First-principles data

Q: What does optB88-vdW//rev-vdW-DF2 give for the reaction Rh(C2H4)2(Cp)* → Rh(cyclo[CCHCHCHCH])(C2H4)2* + H* on Rh(100) (remark: the same calculation in rev-vdW-DF2 missed its lab check; the barrier may be far too high, as the path may not begin at the reactant's lowest pose)?
A: The transition-state energy relative to the gas-phase reactant is -2.71 eV.

Task: estimate the optB88-vdW//rev-vdW-DF2 result for the reaction CH3OH* → CH2OH* + H* on Ru(0001) precovered with 1.3 cod per nm² (1.59 nm² cell, cod: 1,5-cyclooctadiene) (remark: the same calculation in rev-vdW-DF2 missed its lab check on clean surfaces' barriers; any barrier to entering the layer is left out).
Answer: transition-state energy relative to the gas-phase reactant 0.28 eV

Q: What does r2SCAN+rVV10//rev-vdW-DF2 give for Al(CH3)3* → Al(CH3)2* + CH3* on Mo(321) precovered with 7.2 Cl atoms/nm² (slab cell with a surface area of 1.11 nm²) (remark: the same calculation in rev-vdW-DF2 missed its lab check on clean surfaces' barriers; the layer rearranges into a higher form than its reference, and a lower one may exist)?
A: The transition-state energy relative to the gas-phase reactant is -0.77 eV.

Task: estimate the rev-vdW-DF2 result for Ir(Me-amd)(CO)2* -> Ir(CH3NC(CH3)NCH2)(CO)2* + H* on Ir(111) with 5.6×10¹⁴ CO cm⁻² preadsorbed (1.61 nm² cell, Me-amd: N,N'-dimethylacetamidinate) (remark: this method missed its lab check on clean surfaces' barriers; any barrier to entering the layer is left out).
Answer: transition-state energy relative to the gas-phase reactant -1.69 eV